surface reaction AlH(CH3)2* → Al(CH3)2* + H* on aluminum-terminated Al3Ti(110) precovered with 3.6 N(CH3)2/nm², surface cell area 1.4 nm² / r2SCAN+rVV10//rev-vdW-DF2 (remark: the same calculation in rev-vdW-DF2 missed its lab check on clean surfaces' barriers; the layer rearranges into a higher form than its reference, and a lower one may exist; any barrier to entering the layer is left out; only an estimate, as no saddle converged; the top lies below the separated reactants or products) / apparent activation barrier, referenced to the gas-phase reactant: -1.30 eV
β2 phase of the otherwise clean GaAs(001)-(2×4) surface, reaction AsHC(CH3)3* → AsH* + H* + CH2C(CH3)2(g) (β-hydride elimination; the group's β H atom goes to a surface Ga atom that is two bonds from its site) at a threefold atom at the trench's edge and the dimer atom that it bears (Ga-AsHC(CH3)3 and As-H), 2.55 nm² surface cell / HSE06-D3(BJ)//r2SCAN+rVV10 (remark: not checked against measurements; the reference surface relaxed to a lower form) / overall reaction energy, products separated: 2.17 eV / reaction energy with products still adsorbed: 1.59 eV / energy of desorption of the gaseous product: 0.58 eV
amorphous Al2O3 with 7.2 OH/nm², band of the Hf-Cl stretch of Cl bonded to Hf (one mode per cell) at the reacting site after the step O-H* + HfCl4 → O-HfCl3* + HCl, cell area 1.1 nm² / DFT-PBEsol (remark: not checked against measurements; one small patch, and a learned potential made the glass; other bonds also changed, which the equation doesn't show; the product may have lower forms; less sure, as it couples to atoms that were held; rough, from few k-points) / IR intensity per cell summed over both in-plane directions: 23 km/mol
monoclinic HfO2 in P21/c, monoclinic, S-Ta pair (S(O)–Ta(Hf)), charge -1, spin 1, on the O site with 3 Hf at a mean 2.08 Å, about C1 symmetry, nucleus: S with 1 Ta at 2.33 Å, 3 Hf at 2.37 to 3.07 Å and 1 O at 2.68 Å, part of the defect, 2.33 Å from the atom with the most spin / DFT-HSE06 (remark: the isotropic part lacks core polarization) / isotropic component of the sulfur-33 hyperfine interaction: -6.86 MHz / ³³S axial hyperfine coupling constant b (where A∥ = a + 2b): -0.62 MHz